First-principles data

compound	space group	case	theory	remark	result	experiment
GaAl4As5	Imm2	-	PBE+D3	-	calculated lowest direct band-gap energy E_dir 1.504 eV	-
Co3 Ni1 Si8	#65	neutral Si_Co (site 2 of 2), 24-atom supercell, referenced to the pure elements	GGA-PBEsol	-	E_form 3.0 eV	-
(0001) Pb1 Tl3 surface	#194	11.2 Å thin film	DFT-LDA	-	WF 4.0 eV	-
(100) Al4 Sr1 surface	#139	8.8 Å thin film	r²SCAN	-	mean nearest-neighbour distance 2.801 Å; distance between the top and bottom atomic planes of the slab 6.946 Å; minimum nearest-neighbour distance 2.619 Å	-
Ga1 In1 O6 Zn3	#160	-	GGA-PBEsol	-	cell length a 3.289 Å; c 41.38 Å	-
(11-20) Al2 As3 Ga2 Sb1 surface	#160	10.4 Å thin film	GGA-PBEsol	-	ionisation energy 4.9 eV	-
La2 O2 Te1	#139	-	HSE06+D3(BJ)	-	calculated VBM–CBM gap 2.9 eV	-
Ti2NbN3	Immm	(001) surface, 4.6 Å film	GGA-PBE	-	WF 3.3 eV	-
(110) monoclinic CoGe surface	-	10.6 Å thin film	r²SCAN	-	surface energy γ 1.7 J/m²	-
MnP-type CoAs	-	-	GGA-PBEsol	-	DOS near E_F (about ±0.4 eV) 0.560 states/eV per atom	-
Bi1 F6 K1	#206	neutral Vac_Bi, 32-atom supercell, referenced to the pure elements	PBEsol+D3(BJ)	-	E_form 14.1 eV	-
Al2Sc3N5	Immm	-	PET-OMat-S+D3(BJ) (machine-learned potential)	-	ΔE_f -1.8 eV atom⁻¹	-
C1 N2 Ta3	#38	-	GGA-PBE	-	cell length a 2.935 Å; length of lattice vector b 9.232 Å; c 5.222 Å; mass per unit volume 13.68 g cm⁻³; mean nearest-neighbour distance 2.103 Å; minimum nearest-neighbour distance 2.050 Å	-
SiGeC14	Imm2	-	GGA-PBE	-	mass per unit volume 3.924 g cm⁻³; mean nearest-neighbour distance 1.600 Å; cell length a 5.374 Å; length of lattice vector b 5.455 Å; c 7.763 Å; average distance between Si and its 4 nearest neighbours 1.776 Å	-
Cd1 Hg1 Te3 Zn1	#1	As_Te (site 1 of 6), 1 out of 18	PET-MAD-S 1.6+D3(BJ) (machine-learned potential)	-	substitutional energy 1.0 eV	-
HfTaC2	P4/mmm	B substituting for C (next to 2 Hf and 4 Ta), 1 in 16	DFT-LDA	-	substitutional energy 0.3 eV	-
Mo1 S1 Te3 W1	#164	-	rev-vdW-DF2	-	cell length a 3.444 Å; c 27.32 Å	-
S3 Sb4 Te3	#2	neutral S_Sb (site 2 of 2), 30-atom supercell, referenced to the pure elements	MACE-MPA-0 (machine-learned potential)	-	E_form 0.8 eV	-
(11-20) Co2 Ge1 La1 surface	#166	6.1 Å thin film	GGA-PBE	-	WF 3.5 eV	-
Al2 Ga1 In1 N4	#111	-	HSE03	-	calculated largest spacing between adjacent energy levels near the Fermi level 2.917 eV; calculated energy gap between occupied and unoccupied states 2.917 eV	-
Cd1 Mg2 O6 Zn3	#8	neutral Vac_O (site 6 of 6), 24-atom supercell, referenced to the pure elements	SevenNet-l3i5 (machine-learned potential)	-	E_form 4.6 eV	-
Al5 In1 Se3 Te3	-	2D form	HSE06@PBE	-	calculated VBM–CBM gap 2.4 eV	-
Mo5 Nb1	#65	-	PET-OMAD-S (machine-learned potential)	-	modulus of rigidity (Hill average) 85.35 GPa; modulus of elasticity (Hill average) 229.0 GPa	-
B1 ScN	-	-	GGA-PBEsol	-	ΔE_f -2.1 eV atom⁻¹	formation enthalpy = -313.8 kJ/mol, or -1.626 eV/atom (cubic, 298 K)
WVS2Se2	P3m1	neutral Se vacancy (next to 3 W), 24-atom cell	r2SCAN+rVV10	-	DOS near E_F (about ±0.4 eV) 0.186 states/eV per atom; electron spin polarization in an energy window around E_F -34.74 %; total magnetic moment per cell 3.638 μB; largest single-site spin moment (m_max) 0.978 μB	-
(0001) Ag surface	#166	14.6 Å thin film	r²SCAN	-	WF 4.4 eV	Ag (Fm-3m): work function = 4.74 eV
(11-20) Cd1 Se2 Zn1 surface	#156	8.3 Å thin film	DFT-LDA	-	E_vac − E_CBM 4.1 eV	-
Ag4 O4 Pb1 Sr1	#5	N_O (3-fold site), 1 out of 12	HSE06@PBE	doubtful	calculated largest spacing between adjacent energy levels near the Fermi level 1.344 eV	-
Hf1 N4 Ti1 Zr2	#10	neutral Vac_N (next to 1 Hf, 2 Ti and 3 Zr), supercell of 32 atoms	r²SCAN	-	DOS near E_F (about ±0.4 eV) 0.357 states/eV per atom	-
Al3 N4 Sc1	#221	-	GGA-PBE	-	mass per unit volume 4.024 g cm⁻³; mean nearest-neighbour distance 2.109 Å; cell length a 4.218 Å; average distance between Sc and its 6 nearest neighbours 2.109 Å; average distance between Al and its 6 nearest neighbours 2.109 Å	-
In3 N4 Y1	#221	-	WC	-	DOS near E_F (about ±0.4 eV) 0.235 states/eV per atom	-
Ge2 Si3 Sn1	#44	neutral Vac_Ge (next to 4 Si), 30-atom supercell, referenced to the pure elements	r²SCAN	doubtful: it includes the strain energy of another functional's geometry	E_form 1.4 eV	-